## NbTaHf2Ge2 (#71), shear strain of +4.5% between the [001] and [010] directions
BEEF-vdW results
N(E) within ~0.2 eV of EF: 0.476 states/eV per atom
ΔE vs. the undeformed cell: 8.818 meV atom⁻¹
stress in shear: 3.335 GPa

## Ta3N (#187)
HISS results
N(E) within ~0.2 eV of EF: 0.659 states/eV per atom
⟨vF⟩: 4.075 10⁵ m/s

## Cu3Mg2S4Te (#160), uniaxial strain ε = -1.5% along [0001]
HSE results
N(E) within ~0.2 eV of EF: 0.523 states/eV per atom
ΔE vs. the undeformed cell: 1.173 meV atom⁻¹
σ_uniaxial (tensile > 0): -1.029 GPa

## CuPd2Ca2 (#71)
optB88-vdW results
N(E) within ~0.2 eV of EF: 0.339 states/eV per atom

## Mn3N (#182)
PBEsol+SOC results
remark: not the ground state
N(E) within ~0.2 eV of EF: 1.273 states/eV per atom
maximum atom-resolved spin moment: 0.845 μ_B
maximum magnitude of the site-projected orbital moment: 0.008 μ_B

## Sc2IrCu (Fm-3m), +2.4% biaxial strain in the (110) plane, other dimensions held
revTPSS results
N(E) within ~0.2 eV of EF: 0.627 states/eV per atom
⟨vF⟩: 4.741 10⁵ m/s

## Ni2AgMo (#25), in the unit cell of MoRuNi2
r²SCAN results
N(E) within ~0.2 eV of EF: 1.081 states/eV per atom
⟨vF⟩: 2.349 10⁵ m/s
isotropically averaged Drude plasma energy: 4.285 eV
direction-averaged ρλ: 8.566 10⁻¹⁶ Ω m²

## AgCu2W (#123)
AM05 results
N(E) within ~0.2 eV of EF: 0.544 states/eV per atom
⟨vF⟩: 4.951 10⁵ m/s

## Mg3PdIr2 (#65)
r²SCAN results
N(E) within ~0.2 eV of EF: 0.366 states/eV per atom

## Sn3Si2 (#44), uniaxial strain ε = -1% along [010]
r²SCAN results
N(E) within ~0.2 eV of EF: 0.041 states/eV per atom
ΔE vs. the undeformed cell: 0.898 meV atom⁻¹
σ_uniaxial (tensile > 0): -0.979 GPa

## SnCu2Na2Te4 (#12)
LDA results
N(E) within ~0.2 eV of EF: 0.354 states/eV per atom

## Ta3Ti3CN2 (P3m1)
r²SCAN results
N(E) within ~0.2 eV of EF: 0.455 states/eV per atom

## CoFeTiSi (#216), (001) biaxial strain, ε = +1.5%
vdW-DF results
N(E) within ~0.2 eV of EF: 0.483 states/eV per atom
⟨vF⟩: 2.181 10⁵ m/s
spin polarization ratio near the Fermi energy: 98.09 %
maximum atom-resolved spin moment: 0.603 μ_B

## AlPd2Sr (#194)
SCAN results
N(E) within ~0.2 eV of EF: 0.387 states/eV per atom

## AlNiCuMg (#216)
r²SCAN results
N(E) within ~0.2 eV of EF: 0.348 states/eV per atom
⟨vF⟩: 8.851 10⁵ m/s
isotropically averaged Drude plasma energy: 7.506 eV
direction-averaged ρλ: 7.977 10⁻¹⁶ Ω m²

## Pt3Nb2Ta (#123)
GGA-PBEsol results
N(E) within ~0.2 eV of EF: 0.605 states/eV per atom
G_Hill: 127.5 GPa
Young's modulus (Voigt–Reuss–Hill average): 329.1 GPa
elastic stiffness constant C11: 480.5 GPa
elastic stiffness constant C12: 105.6 GPa
elastic stiffness constant C13: 185.5 GPa